Within HSE06+D3, Sb<sub>3</sub>AsSe<sub>6</sub> (space group P2<sub>1</sub>/m) is found to have a calculated lowest direct bandgap of 0.52 eV, a calculated band gap in the presence of spin-orbit coupling of 0.37 eV, a ρ<sub>calc</sub> of 5.87 g cm⁻³ and a ΔE vs. competing phases of 56 meV atom⁻¹. Within DFT-r2SCAN, W<sub>2</sub>TaB<sub>4</sub> (space group Immm) is found to have an elongation of the Wulff polyhedron of 1.09, a flatness of the crystal's equilibrium form of 1.06, a largest {hkl} Wulff area fraction of 66 %, a weighted surface energy of the Wulff shape of 2.21 J m⁻², a formation energy of a 5-nanometer particle of -0.327 eV atom⁻¹ and a particle sphericity from the Wulff construction of 0.90.